Calculated properties

When monoclinic C10H8Ag3ClN2O4S2 [C2/c, #15] is calculated with r²SCAN+rVV10, the quadrupole coupling size (S) is 27.5 MHz, the highest NQR line (S) is 13.9 MHz, the field gradient Vzz (Cl) is -0.139 ×10²¹ V/m², the field gradient's asymmetry (Cl) is 0.89, the quadrupole coupling size (Cl) is 0.274 MHz and the highest NQR line (Cl) is 0.154 MHz.

When Ag7In2Ga2 [C2/m] is calculated with r²SCAN, the quadrupole coupling size (Ga) is 51.2 MHz and the highest NQR line (Ga) is 25.7 MHz.

We ran r²SCAN on V3Cu2N [P4132] and found that its quadrupole coupling size (Cu) is 1.45 MHz, its highest NQR line (Cu) is 0.724 MHz, its field gradient Vzz (N) is -0.36 ×10²¹ V/m², its field gradient's asymmetry (N) is 0.00, its quadrupole coupling size (N) is 0.179 MHz and its highest NQR line (N) is 0.134 MHz.

When monoclinic La2 Mg1 O6 V1 [P2_1/c, #14] is calculated with r²SCAN+U, the quadrupole coupling size (Mg) is 1.55 MHz, the highest NQR line (Mg) is 0.440 MHz, the field gradient Vzz (V) is 5.71 ×10²¹ V/m², the field gradient's asymmetry (V) is 0.13, the quadrupole coupling size (V) is 7.18 MHz and the highest NQR line (V) is 1.54 MHz.

We ran r²SCAN on orthorhombic La1 N1 O1 Sr1 [Pbcm, #57] and found that its quadrupole coupling size (La) is 29.7 MHz, its highest NQR line (La) is 6.31 MHz, its field gradient Vzz (O) is 0.44 ×10²¹ V/m², its field gradient's asymmetry (O) is 0.96, its quadrupole coupling size (O) is 0.273 MHz and its highest NQR line (O) is 0.073 MHz.

We ran r²SCAN+rVV10 on trigonal Au2 K1 Rb1 Te2 [P-3m1, #164] and found that its quadrupole coupling size (K) is 0.433 MHz, its highest NQR line (K) is 0.217 MHz, its field gradient Vzz (Te) is -40.4 ×10²¹ V/m² and its field gradient's asymmetry (Te) is 0.00.

When SrZrO3 [Pnma] is calculated with r²SCAN, the quadrupole coupling size (Zr) is 5.19 MHz and the highest NQR line (Zr) is 1.51 MHz.

When monoclinic Co2 Mn1 Na2 O6 [C2/m, #12] is calculated with r²SCAN+U, the quadrupole coupling size (Co) is 13.3 MHz, the highest NQR line (Co) is 2.65 MHz, the field gradient Vzz (Mn) is 2.13 ×10²¹ V/m², the field gradient's asymmetry (Mn) is 0.68, the quadrupole coupling size (Mn) is 17.0 MHz and the highest NQR line (Mn) is 4.74 MHz.

When rhombohedral Ag4 Al2 La1 Zn1 [R-3m, #166] is calculated with r²SCAN, the quadrupole coupling size (Zn) is 1.97 MHz, the highest NQR line (Zn) is 0.591 MHz, the field gradient Vzz (Al) is 0.71 ×10²¹ V/m², the field gradient's asymmetry (Al) is 0.00, the quadrupole coupling size (Al) is 2.51 MHz and the highest NQR line (Al) is 0.753 MHz.

When tetragonal Al1 Co1 Ga1 O4 [P4_122, #91] is calculated with r²SCAN+U, the quadrupole coupling size (Ga) is 7.95 MHz, the highest NQR line (Ga) is 4.04 MHz, the field gradient Vzz (Al) is -0.56 ×10²¹ V/m², the field gradient's asymmetry (Al) is 0.88, the quadrupole coupling size (Al) is 1.97 MHz and the highest NQR line (Al) is 0.532 MHz.

We ran r²SCAN on Nb4CoNi [P4/mcc] and found that its quadrupole coupling size (Co) is 7.59 MHz, its highest NQR line (Co) is 1.63 MHz, its field gradient Vzz (Ni) is 2.39 ×10²¹ V/m², its field gradient's asymmetry (Ni) is 0.00, its quadrupole coupling size (Ni) is 9.35 MHz and its highest NQR line (Ni) is 4.67 MHz.

When orthorhombic Ba1 Pd2 Zn2 [Fddd, #70] is calculated with r²SCAN, the quadrupole coupling size (Pd) is 146 MHz, the highest NQR line (Pd) is 38.7 MHz, the field gradient Vzz (Zn) is -8.68 ×10²¹ V/m², the field gradient's asymmetry (Zn) is 0.60, the quadrupole coupling size (Zn) is 25.6 MHz and the highest NQR line (Zn) is 7.23 MHz.

We ran r²SCAN+rVV10 on monoclinic Be1 Cs1 I4 In1 [P2_1/m, #11] and found that its quadrupole coupling size (Be) is 0.052 MHz, its highest NQR line (Be) is 0.027 MHz, its field gradient Vzz (In) is 3.90 ×10²¹ V/m², its field gradient's asymmetry (In) is 0.12, its quadrupole coupling size (In) is 72.8 MHz and its highest NQR line (In) is 12.1 MHz.

We ran r²SCAN on tetragonal Ga1 Rh6 Ti1 [P4/mmm, #123] and found that its quadrupole coupling size (Ga) is 2.58 MHz and its highest NQR line (Ga) is 1.29 MHz.

When TmSCl [Pmmn] is calculated with r²SCAN+rVV10, the quadrupole coupling size (Cl) is 7.70 MHz and the highest NQR line (Cl) is 4.10 MHz.

We ran r²SCAN+rVV10 on orthorhombic Bi1 K2 Na1 Sb2 [Ibam, #72] and found that its quadrupole coupling size (Na) is 0.586 MHz, its highest NQR line (Na) is 0.332 MHz, its field gradient Vzz (Bi) is -0.99 ×10²¹ V/m², its field gradient's asymmetry (Bi) is 0.22, its quadrupole coupling size (Bi) is 10.1 MHz and its highest NQR line (Bi) is 1.68 MHz.

When orthorhombic B1 Mg2 Mn1 O5 [Pbam, #55] is calculated with r²SCAN+U, the quadrupole coupling size (B) is 2.73 MHz and the highest NQR line (B) is 1.37 MHz.

We ran r²SCAN+U on monoclinic Cl6 K2 Mg1 Pu1 [P2_1/c, #14] and found that its quadrupole coupling size (Mg) is 1.10 MHz and its highest NQR line (Mg) is 0.331 MHz.

When trigonal Bi1 Cr1 O8 P2 [P-3m1, #164] is calculated with r²SCAN+U, the quadrupole coupling size (Cr) is 3.17 MHz, the highest NQR line (Cr) is 1.59 MHz, the field gradient Vzz (P) is -2.32 ×10²¹ V/m² and the field gradient's asymmetry (P) is 0.00.

We ran r²SCAN on orthorhombic Gd2 Ir3 La1 Mg3 [Amm2, #38] and found that its quadrupole coupling size (Gd) is 156 MHz and its highest NQR line (Gd) is 87.0 MHz.

We ran r²SCAN on orthorhombic Ca1 Mg1 Zn1 [Pnma, #62] and found that its quadrupole coupling size (Mg) is 2.94 MHz, its highest NQR line (Mg) is 0.862 MHz, its field gradient Vzz (Zn) is 1.89 ×10²¹ V/m², its field gradient's asymmetry (Zn) is 0.52, its quadrupole coupling size (Zn) is 5.59 MHz and its highest NQR line (Zn) is 1.60 MHz.

When SrCuPS4 [I-4] is calculated with r²SCAN+rVV10, the quadrupole coupling size (Cu) is 10.3 MHz, the highest NQR line (Cu) is 5.17 MHz, the field gradient Vzz (P) is 1.26 ×10²¹ V/m², the field gradient's asymmetry (P) is 0.00, the field gradient Vzz (S) is 18.5 ×10²¹ V/m² and the field gradient's asymmetry (S) is 0.03.

When TiPtAl [P-62c] is calculated with r²SCAN, the quadrupole coupling size (Al) is 5.11 MHz and the highest NQR line (Al) is 1.53 MHz.

When Cs2NiCrS4 [Fddd] is calculated with r²SCAN+rVV10, the quadrupole coupling size (Ni) is 6.54 MHz, the highest NQR line (Ni) is 3.44 MHz, the field gradient Vzz (Cr) is -4.78 ×10²¹ V/m², the field gradient's asymmetry (Cr) is 0.19, the quadrupole coupling size (Cr) is 17.3 MHz and the highest NQR line (Cr) is 8.72 MHz.

When triclinic C14H16N2O6Zn [P-1, #2] is calculated with r²SCAN+rVV10, the quadrupole coupling size (Zn) is 13.0 MHz and the highest NQR line (Zn) is 3.76 MHz.

When trigonal Ac1 As1 O6 V1 [P312, #149] is calculated with r²SCAN+U, the quadrupole coupling size (O) is 4.72 MHz and the highest NQR line (O) is 1.38 MHz.

When LaNiGe [I41md] is calculated with r²SCAN, the quadrupole coupling size (Ni) is 23.2 MHz, the highest NQR line (Ni) is 11.7 MHz, the field gradient Vzz (Ge) is 3.74 ×10²¹ V/m², the field gradient's asymmetry (Ge) is 0.26, the quadrupole coupling size (Ge) is 17.7 MHz and the highest NQR line (Ge) is 2.94 MHz.

We ran r²SCAN+rVV10 on monoclinic K1 S4 Sr1 Ta1 [P2_1/m, #11] and found that its quadrupole coupling size (Sr) is 29.3 MHz, its highest NQR line (Sr) is 4.75 MHz, its field gradient Vzz (Ta) is -10.7 ×10²¹ V/m², its field gradient's asymmetry (Ta) is 0.63, its quadrupole coupling size (Ta) is 822 MHz and its highest NQR line (Ta) is 169 MHz.

When trigonal Br1 Cl2 K3 [P-3m1, #164] is calculated with r²SCAN+rVV10, the quadrupole coupling size (Cl) is 0.602 MHz and the highest NQR line (Cl) is 0.301 MHz.

We ran r²SCAN+rVV10 on MgIn3Bi [P-1] and found that its quadrupole coupling size (Bi) is 321 MHz and its highest NQR line (Bi) is 53.4 MHz.

We ran r²SCAN on tetragonal Ga3 La2 Pt4 Zr1 [P-4m2, #115] and found that its quadrupole coupling size (Zr) is 29.3 MHz and its highest NQR line (Zr) is 8.80 MHz.

We ran r²SCAN+U on rhombohedral Ni1 O4 Rb1 V1 [R-3, #148] and found that its quadrupole coupling size (Ni) is 1.43 MHz, its highest NQR line (Ni) is 0.716 MHz, its field gradient Vzz (V) is -1.10 ×10²¹ V/m², its field gradient's asymmetry (V) is 0.00, its quadrupole coupling size (V) is 1.38 MHz and its highest NQR line (V) is 0.296 MHz.